Calculated properties

anosovite-type Ta3N5, B substitutional on N, Wyckoff 4c, CN = 4 (Ta), d_avg = 2.14 Å
functional: G0W0 from r2SCAN + r2SCAN relaxation energies
remark: a charge may not be stable; not converged with the cell's size; not checked against measurements
(4+/5+) charge transition level above the VBM: 1.11 eV

monoclinic HfO2 (P21/c), Nb on Hf's site next to Y on Hf's site, in its lowest form at each charge
functional: HSE06
remark: the supercell may bias an open shell's anisotropy; its two charges lie on unlike sites or axes; not checked against measurements
Fermi level above EV at which the stable charge state changes between 0 and -1, for a hydrostatic volume change of -1.5%: 4.072 eV
Fermi level above EV at which the stable charge state changes between 0 and -1, for a hydrostatic volume change of +1.5%: 3.984 eV
ε(0/-1) − E_VBM at -2% biaxial (001) strain: 4.206 eV
ε(0/-1) − E_VBM at +2% biaxial (001) strain: 3.884 eV
ε(0/-1) − E_VBM under [100] uniaxial stress at -1% strain: 4.074 eV
ε(0/-1) − E_VBM under [100] uniaxial stress at +1% strain: 3.962 eV

rutile TiO2 (P42/mnm), Ru substitutional on Ti, charge -1, spin 1/2, about D2h symmetry, nucleus: Ru with 6 O at 2.00 to 2.05 Å, part of the defect and with the most spin
functional: DD-PBE0 on HSE06 geometries
remark: not checked against measurements
¹⁰¹Ru quadrupole coupling constant CQ: -132 MHz

AlN(0001), with three F for every four top Al atoms, surface Al atom (bonded to F and 3 N; 1.7 Å below the adsorbate-free surface's top heavy atom) beside intact adsorbed GaMe3, coverage 1.00 per nm²
functional: PBEsol ΔSCF on r2SCAN+rVV10 geometries
remark: its lab check passed, but had no case like this; the slab has an unscreened polarization field; the slab's own field lowers the top's lines by roughly 0.55 eV against the substrate's; at best metastable, as a reacted form is lower; a bond of the surface opens
Al 2p3/2 chemical shift referenced to the substrate's own Al 2p3/2 line: -0.44 eV

bilayer of GaSe-type Ga2SeTe (Se-Ga-Ga-Te from the bottom) on SnSe2 in AbC AbbA stacking, atomic planes listed from the bottom, A/B/C for anions, layers strained to share one in-plane unit cell
functional: r2SCAN+rVV10
remark: not checked against measurements
spacing of the atomic planes bounding the van der Waals gap: 3.146 angstrom
potential step (top vacuum minus bottom vacuum): 416.7 mV
interlayer shear mode of rigid layers: 14.9 cm⁻¹
rigid-layer compressional mode frequency: 24.1 cm⁻¹
bottom-to-top interlayer electron transfer Δn: -2.21 ×10¹² cm⁻²

SiH3Cl adsorbed on Si-terminated MnP-type RhSi(011) (axes b < a < c) precovered with 4.4 PF3 per nm², 1.58 nm² cell
functional: optB88-vdW//rev-vdW-DF2
remark: the same calculation in rev-vdW-DF2 missed its lab check on clean surfaces; an adsorbed state may be short-lived
Ead (negative = bound): -0.42 eV

gas-phase dissociative ionization e⁻ + ZnCl2(OMe2) → ZnCl2⁺ + Me2O + 2 e⁻
functional: CCSD(T)//ωB97X-D3(BJ)
remark: not checked against measurements
thermodynamic energy threshold E_thr at 0 K: 12.57 eV

Al3Cu2 (P-3m1), free-standing [10-10] nanowire (d = 0.62 nm), 15-atom Al9Cu6 repeat unit
functional: r2SCAN
remark: this method missed its lab check on elements' work functions; magnetic here, unlike the bulk, perhaps spuriously
work function: 4.40 eV

aqueous Si–N bond breaking in Si(NH2)F2–NHSiH3 (model cluster for silicon nitride) by the HO2⁻ ion without breaking its O–O bond, microsolvated by 3 extra waters, 1 mol/L etchant, associative route
functional: PBE0-D3(BJ)/SMD//B3LYP-D4
remark: this method missed its lab check
ΔG of the reactant complex vs. separated reactants (25 °C): 11.6 kJ/mol
Gibbs energy of activation Δ‡G for TS1 measured from the isolated reactants (formation of the Si-O bond, 25 °C): 33.3 kJ/mol
ΔG(INT1, adduct) at 25 °C relative to separated reactants: -19.4 kJ/mol
Gibbs free energy change from the isolated reactants to the second transition state (hydrogen transfer) at 25 °C: -6.6 kJ/mol
relative free energy at 25 °C of the adduct formed as the second intermediate, with the sum of the isolated reactants set to zero: -11.9 kJ/mol
Gibbs free energy at 25 °C of the 3rd activated complex (Si-O bond making plus 2 hydrogen transfers) minus that of the isolated reactants: 13.8 kJ/mol

gas-phase Ga(C2H5)3 + Ga(CH3)3 ligand-exchange product complex before dissociation into Ga(C2H5)2(CH3) and Ga(C2H5)(CH3)2, 2S+1 = 1
functional: ωB97X-D3(BJ)
Ga-C distance (shorter bond that the reaction breaks): 2.19 Å
Ga-C Mayer bond order (shorter bond that the reaction breaks): 0.52
Ga-C distance (longer bond that the reaction breaks): 3.69 Å
Ga-C Mayer bond order (longer bond that the reaction breaks): 0.00
bond distance d_Ga–C of the shorter bond created by the reaction: 1.98 angstrom
bond order from Mayer analysis of the shorter Ga–C bond formed on going from reactants to products: 1.07

a-InGaZnO4 at a low density of 4.75 g/cm³, metal with a share of the trapped electrons at interstitial H (charge -1; with two electrons trapped on metals)
functional: r2SCAN
remark: such values missed their lab check; a learned potential made the glass; some sites may ionize in a larger cell; some sites aren't minima in HSE06; most sites include a lasting rearrangement of the glass; most sites are probably less stable than at charge +1
site-averaged magnitude of the ⁷¹Ga NMR quadrupolar coupling C_Q (6 such Ga sites): 20.3 MHz
lowest gallium-71 quadrupolar coupling magnitude C_Q across 6 sites where the atom is gallium: 16.1 MHz
greatest absolute value of e²qQ/h (C_Q) for ⁷¹Ga among 6 such sites occupied by gallium: 24.7 MHz
1σ variability of the ⁷¹Ga QCC magnitude (C_Q) among 6 Ga sites: 3.5 MHz

interstitial oxygen near the interface between amorphous ZrO2 and the underlying amorphous Al2O3, 4.3 Å into the amorphous ZrO2 from interface 1, bonded to 1 O + 2 Zr at charge +2, bonded to 3 Zr at charge -2, Fermi level at the VBM of amorphous ZrO2, against O2 molecules
functional: HSE06
remark: one site in one model; includes a wider rearrangement of the stack; the defect moves or rebonds away from this site; its depth differs with its charge; not checked against measurements
E^f (q = +2): -1.56 eV